Simulation summary

Ir7Zn5B3 in #51; r2SCAN; elastic constant (C11): 367 GPa; elastic constant (C12): 154 GPa; elastic constant (C13): 187 GPa; elastic constant (C22): 464 GPa; elastic constant (C23): 151 GPa; elastic constant (C33): 363 GPa